DFT results

formula  case  theory  remark  stable charge state at the VBM of amorphous InGaZnO<sub>4</sub> [e]  equilibrium charge state at E<sub>F</sub> = E<sub>C</sub> in a-InGaZnO<sub>4</sub> [e]
complex of one oxygen vacancy and 2 hydrogen atoms near the a-SiO<sub>2</sub>/a-InGaZnO<sub>4</sub> interface  3.1 Å into the a-InGaZnO<sub>4</sub> from interface 2  HSE06  one site in one model; shallow levels aren't counted; the passivant doesn't stay bonded at the defect  4  2
W_Ga near the a-Al<sub>2</sub>O<sub>3</sub>/a-InGaZnO<sub>4</sub> interface  d = 0.6 Å from interface 2 into a-InGaZnO<sub>4</sub>, local coordination 5 × O  TASK  one site in one model; shallow levels aren't counted  3  2